Calculated properties

With BEEF-vdW on rev-vdW-DF2 geometries, we obtain for an ordered monolayer of the carboxylic acid C12H24O2 (R-COOH → RCOO* + ½ H2, R = undecyl) on clean copper (100) surface (3.94 molecules/nm², 1 per cell) (remark: not checked against measurements) a reaction energy per molecule relative to the uncoated surface and gas-phase molecules (negative = favorable) of -1.26 eV and a work function of the bare surface of 4.73 eV. With rev-vdW-DF2, we obtain for atomic fluorine occupying a subsurface interstice of the stepped Mo(321) facet (F coverage 5.4 atoms/nm² (3 per cell), most weakly bound atom at its most stable subsurface site within 2.15 Å of the surface, the rest staying adsorbed) a signed vertical distance of F above the clean slab's top atoms of -2.20 Å, a d_min(F–Mo) of 2.05 Å, a nearest-neighbor F–F distance between this atom and the rest of the layer of 4.73 Å and an AIM atomic charge q_F of -0.82 e. With r2SCAN, we obtain for an O atom (neighbours Ga at 1.82 Å (which has 4 O), In at 2.06 Å (5 O), In at 2.15 Å (5 O)) in amorphous mixed oxide of indium, gallium and zinc in the atomic proportions 4:2:3 (non-defective cell, melt-quench realization 4) (remark: not checked against measurements; a learned potential made the glass) an initial-state O 1s binding energy relative to the average for oxygen in the defect-free film of -0.02 eV. With PBEsol, we obtain for HfO2 (polar orthorhombic Pca2₁) doped with La on 6.25% of the cation sublattice and charge-balanced by vacancies on 1.56% of O sites ((111) film, -2% epitaxial strain, one Hf30La2O63 SQS supercell) (remark: not checked against measurements) an average clamped static dielectric constant of 22.9, an ε⊥ (static, normal to the film plane, fixed strain) of 25.3, an average high-frequency dielectric constant ε∞ of 5.12, a static dielectric constant along the long a axis at fixed strain of 21.3, a static dielectric constant along b at fixed strain of 23.8 and a static relative permittivity εr along the polar c-axis at constant strain of 23.6. With r²SCAN+rVV10, we obtain for an unsupported (110) nanosheet comprising 8 cationic layers of orthorhombic Pca21-ZrO2 (polar axis along c, 3 NH3 adsorbed on each surface per 37 Å² cell) (remark: not checked against measurements) a film-center polar displacement along the bulk polar direction divided by the bulk polar displacement of 94 %, a magnitude of the lateral cation–anion polar displacement at the film's mid-thickness of 0.271 Å and an out-of-plane polar displacement of cations relative to anions at the film centre (magnitude) of 0.000 Å. Calculations on the gas-phase reaction As(vinyl)3 → AsH(vinyl)2 + C2H2 with r²SCAN-D4//PBE0-D3(BJ) (remark: not checked against measurements) yield a ΔH(298 K) of reaction of 168.9 kJ/mol. Calculations on GaN (P63mc) with Te on 1.39% of the N sites (6.1×10²⁰ cm⁻³) (periodic array of neutral dopants, at the undoped r2SCAN lattice) with r2SCAN (remark: the same calculation in HSE06 missed its lab check) yield a change in the electron optical mass on including SOC (rigid bands of the undoped host filled with as many electrons) of 0.0 %. With HSE06 at r²SCAN's lattice, we obtain for the C_Al–Ga_Al center in corundum (aluminum oxide) (charge +1, C1 symmetry, local vibrational mode: the 3rd highest of 3, mostly of atoms other than the defect's C) (remark: its lab check passed, but had no case like this) a wave number within the harmonic approximation of 1078 cm^-1. Calculations on the gas-phase abstraction Ru(Me-amd)2(CO)2 + H → Ru(CH3NC(CH3)NCH2)(Me-amd)(CO)2 + H2 (Me-amd: N,N'-dimethylacetamidinate) with r²SCAN-D4//ωB97X-D3(BJ) (remark: the same calculation in ωB97M-V missed its lab check on transition metals' reaction enthalpies) yield a molar reaction enthalpy ΔrH at T = 298 K of -95.5 kJ/mol. With TASK on r²SCAN geometries, we obtain for Te-doped InAs (F-43m, 2.8×10²⁰ cm⁻³, 1.56% of As sites substituted) (without spin-orbit coupling, r2SCAN+rVV10 cell size and shape kept as before doping, periodically spaced neutral dopants) (remark: the same calculation in HSE06 missed its lab check) a theoretical energy gap change of the dopant-free host with an equal number of excess electrons in a homogeneous neutralizing background of -0.011 eV. Calculations on an In atom (neighbours O at 2.03, 2.04, 2.09 and 2.15 Å; nearest metal In at 3.22 Å; 2.35 Å from the defect) at an O vacancy (charge +1; the missing O was bonded to 2 In and 2 Zn; nearest metals Zn at 1.7 Å, In at 2.1 Å, Zn at 2.3 Å, In at 2.4 Å and In at 3.8 Å) in amorphous mixed oxide of indium, gallium and zinc in the atomic proportions 3:1:1 with r2SCAN (remark: not checked against measurements; a learned potential made the glass; it may ionize in a larger cell; this method's Ga and In couplings were 30 to 70% too small in two measured radicals; the isotropic part lacks core polarization; this form is never the stable one in HSE06) yield an isotropic ¹¹⁵In HFCC of 112 MHz, a ¹¹⁵In hyperfine coupling tensor principal component (smallest in magnitude) of 109 MHz, a principal hyperfine parameter Aii of ¹¹⁵In (second largest in magnitude) of 111 MHz and a ¹¹⁵In HFCC (largest-magnitude principal component) of 114 MHz. Calculations on Ag_Ru in hcp ruthenium metal with RPBE (remark: the same calculation in PBEsol missed its lab check) yield a lowest eigenvalue of the elastic dipole tensor (positive for lattice expansion) of 5.6 eV, an intermediate eigenvalue of the elastic dipole tensor (positive for lattice expansion) of 5.6 eV and a maximum eigenvalue of the elastic dipole tensor Pij (positive = expansive) of 8.1 eV. Calculations on the Ni adatom on Al-terminated D513 Ni2Al3(0001) (most stable termination, unreconstructed) with PBEsol (remark: the same calculation in r2SCAN missed its lab check on pure metals' adatoms; this ideal face wouldn't be stable in equilibrium) yield a hopping barrier of 1.55 eV and a diffusion activation energy including the defect formation energy, for the stoichiometric crystal at 300 °C of 2.38 eV. With r²SCAN+rVV10, we obtain for SiPh(OMe)3 adsorbed on amorphous Si2N2O with 1.7 NH2, 3.4 OH and 3.4 NH per nm² (coverage 0.85 per nm², intact) (remark: one small patch, and a learned potential made the glass; the surface is metastable, as it has a lower form) a d_min(H···O) for O-H···O hydrogen bonds donated by the surface of 1.88 Å, a largest Δd(Si-O) on adsorption of 0.018 Å and a largest Δd(C-O) on adsorption of 0.018 Å. With rev-vdW-DF2, we obtain for the band of the O-H stretch of hydrogen-bonded OH bonded to Ga and In (one mode per cell) on amorphous InGaZnO4 surface with 6.9 OH groups per nm² (in-plane cell area of 1.2 nm²) (remark: one small patch, and a learned potential made the glass) a bond length averaged over the stretching bonds of 0.996 Å. Calculations on the Σ5 (210)[001] symmetric tilt grain boundary in CsCl-type NiAl with r2SCAN yield a d_min(Al-Al) of 2.80 Å, a shortest Al–Ni interatomic distance of 2.37 Å and a d_min(Ni-Ni) of 2.48 Å. With HSE06 + Boltzmann transport with a constant mean free path, we obtain for HfPdSi in Pnma, no. 62 (DFT-r2SCAN optimised structure, b0 < a0 < c0) (remark: the same calculation in r2SCAN missed its lab check; its Fermi surface is small, so slight doping could change this greatly; the mean Hall coefficient's sign depends on the scattering that is assumed) a nH(295 K) from the magnitude of the mean Hall coefficient of 0.124 ×10²² cm⁻³ and a 295 K Hall mobility per nm of MFP of 2.83 cm²/Vs. With optB88-vdW//rev-vdW-DF2, we obtain for the reaction Mo(CH3C(CH2)(CH3)N)* → Mo* + CH3C(CH2)(CH3)N* on Mo/Si-terminated tetragonal MoSi2(110) (remark: this method puts whole depositions too far uphill) a reaction energy for separately adsorbed reactants and products of 0.08 eV. Calculations on the gas-phase reaction RhCl(PF3)2 + H2 → RhH(PF3)2 + HCl with ωB97M(2)//ωB97M-V (remark: not checked against measurements; the saddle lies below the separated products; oxidative addition wasn't searched) yield an enthalpy of activation at 298 K (one step, relative to separated reactants) of 15.5 kJ/mol. Calculations on a neutral P atom on C's site in H-covered diamond(001)-2×1 (A = 1.01 nm² per surface cell) with r²SCAN+rVV10 (remark: this method missed its lab check; a carrier lies partly on the slab's underside; its electronic state is in doubt) yield a segregation energy from the ninth to the second atomic layer, negative if favourable of -2.27 eV, a segregation energy from the ninth to the third atomic layer (between the dimer rows), negative if favourable of -1.57 eV, a segregation energy from the ninth to the third atomic layer (under a dimer row), negative if favourable of 0.25 eV, an energy of the atom in the fourth layer between the dimer rows relative to the ninth layer of -0.85 eV, an energy of the atom in the fourth layer under a dimer row relative to the ninth layer of 0.44 eV and a ΔE_seg (L9 → L6), <0 favourable of -0.03 eV. Calculations on interstitial Si in amorphous Ru70Ta30 (geometry-optimized from the largest cavities, site average) with r2SCAN (remark: a learned potential made the glass) yield a Bader partial charge of silicon at the transition state of the lowest-activation-energy hop of 0.36 e, a V_Bader(Si) at the lowest-barrier saddle point of 11.5 Å3, a local magnetic moment of Si at the transition state of the lowest-barrier jump of 0.0 μ_B and a Si nearest-neighbor distance in the transition state of the easiest hop of 2.33 Å. With RPBE on rescaled PBEsol geometries, we obtain for cleavage along a (110) plane doped with Sn at Fe sites in iron (Fe) in Im-3m, no. 229 (Sn areal density 4.55 nm⁻², i.e. 1 per 4 in-plane primitive cells, uncharged cell, interlayer spacing 1.97 Å at the cut) (remark: the same calculation in PBEsol missed its lab check) a change in relaxed ideal work of fracture per Sn atom (energy at the new surface minus that in the bulk, negative if embrittling) of -2.13 eV and a relative change in relaxed work of separation with respect to the pure crystal of -33.4 %. With PBEsol, we obtain for Hf0.5Zr0.5O2 (polar orthorhombic Pca2₁) doped with Dy on 12.5% of the cation sublattice and charge-balanced by vacancies on 3.12% of O sites (at zero stress, single quasirandom Hf14Zr14Dy4O62 supercell without domain walls, tensor axes: 1 long axis, 3 along P (P = 0 in fluorite)) (remark: not checked against measurements; functionals disagree widely) a piezoelectric coefficient e33 of -0.65 C/m². Calculations on the aqueous Ge(SiH3)2F-SiH3 + OH⁻ reaction (Ge–Si cleavage, SiGe cluster model) (3 additional explicit H₂O, etchant at 1 mol L⁻¹, associative reaction path) with r²SCAN-D4/SMD//B3LYP-D4 (remark: this method missed its lab check) yield a free energy of the pre-reaction complex with respect to the isolated reactants at 25 °C of 16.2 kJ/mol, a Gibbs free energy of the first transition state (Ge-O bond formation and 2 H transfers) relative to the separated reactants at 25 °C of 25.2 kJ/mol, a relative Gibbs energy of intermediate 1 (adduct, 25 °C, separated reactants = 0) of -12.0 kJ/mol, a G(TS2) − G(separated reactants) for the Ge–Si bond-breaking step at 25 °C of 108.6 kJ/mol, a Gibbs free energy change at 25 °C from the separated reactants to the second intermediate, with the bond broken and a new group bonded to the central atom of 81.4 kJ/mol and a Gibbs energy ΔG of transition state 3 (hydrogen transfer step) with respect to infinitely separated reactants at 25 °C of 76.6 kJ/mol. Calculations on the net deposition reaction 2RuCl4(g) + 14SiH2I2(g) = Ru2Si3(s) + 7SiI4(g) + 4SiCl2(g) + 14H2(g) with ωB97M-V with measured sublimation enthalpies and rev-vdW-DF2's formation energy of the solid (remark: this method missed its lab check) yield an enthalpy of reaction at 298 K of -9.62 eV. With r²SCAN+rVV10//rev-vdW-DF2, we obtain for the reaction CO* → C* + O* on Ir(111) (remark: not checked against measurements) a reaction energy for separately adsorbed reactants and products of 1.18 eV. With CCSD(T)//ωB97X-D3(BJ), we obtain for the gas-phase dissociative ionization e⁻ + GeMe3Cl → GeMe2Cl⁺ + CH3 + 2 e⁻ (remark: not checked against measurements) a thermochemical onset at 0 K of 10.41 eV. With transition-state theory on r²SCAN+rVV10, we obtain for H2O adsorbed on a full inhibitor layer of hexanethiol (bound by HexSH + OH* → C6H13S* + H2O; 4.2 per nm²) on OH-terminated amorphous HfO2 (6.7 OH nm⁻²) (1.19 nm² supercell, gas pressure 10 Pa) (remark: this method missed its lab check on layers' densities and losses; one patch of a glass that a learned potential made) a lg θeq for molecular adsorption at 250 °C, with no reactions considered of -5.1. Calculations on a free pair of neutral argon and cesium atoms (ΔE = E_pair − ΣE_atom, lowest electronic state identified) with scalar-relativistic Hartree-Fock (remark: not checked against measurements) yield an interaction energy ΔE_int at 1.2 Å of 100.6 eV, an interaction energy ΔE_int at 1.3 Å of 72.79 eV, an interaction energy ΔE_int at 1.4 Å of 53.58 eV, an interaction energy ΔE_int at 1.5 Å of 39.65 eV, an interaction energy ΔE_int at 1.6 Å of 29.59 eV and an interaction energy ΔE_int at 1.8 Å of 16.65 eV. Calculations on V_Al-mediated Ge_Al diffusion in wurtzite aluminum nitride (path: the lowest for long-range travel within one plane, charge -2) with PBEsol (remark: a rival form or path lies close; not checked against measurements) yield a lowest principal component of the activation elastic dipole tensor, transition state minus the orientation average of the ground state (positive if the crystal expands) of -12.4 eV, an intermediate principal component of the activation elastic dipole, saddle point minus orientation-averaged ground state (positive if it expands the crystal) of 0.1 eV and a maximum eigenvalue of the elastic dipole difference P_saddle − ⟨Pgs⟩, with ⟨ ⟩ the average over orientations (positive = expansive) of 5.1 eV. With HSE06, we obtain for Mg_i in β-silicon nitride (q = +2) a d(Mg–N) for the 6 closest N atoms of 2.38 Å. With ωB97M-V//ωB97X-D3(BJ), we obtain for the reaction CoOCl(g) → CoCl(g) + O(g) (remark: not checked against measurements; unsure, as CCSD(T) disagrees) a bond cleavage energy at 0 K of 3.86 eV.